one-shot HSE06 on r²SCAN+rVV10 orbitals and geometries gives a free-standing ($\bar{1}$11) slab of monoclinic (P21/c) ZrO$_{2}$ with 6 cation layers (bare, doped with 1 Si for Zr per 44 Å² cell, dopants in the outermost cation layer) (remark: the same calculation in r2SCAN+rVV10 missed its lab check) a segregation energy, E(Si at this site) − E(Si at slab center) of -1.220 eV per Si.

LDA on r²SCAN+rVV10 geometries gives a freestanding Hf$_{0.5}$Zr$_{0.5}$O$_{2}$ membrane with (101) faces and 6 cation layers, derived from the tetragonal P42/nmc polymorph (indexed on a 3.6 × 3.6 × 5.2 Å cell, Hf and Zr in alternate planes, bare, doped with 1 Si for Hf per 45 Å² cell, dopants in the second cation layer) (remark: the same calculation in r2SCAN+rVV10 missed its lab check) a segregation energy, E(Si at this site) − E(Si at slab center) of 0.008 eV per Si.